Computed values

SevenNet-l3i5 (machine-learned potential) gives ZnCu3O4 (space group Pm-3m) a formation energy per atom of -0.64 eV per atom.
BEEF-vdW predicts that rhombohedral Sn2BiSb3Te8 (space group R3m) (remark: doubtful: it includes the strain energy of another functional's geometry) has a formation energy per atom of -0.18 eV per atom.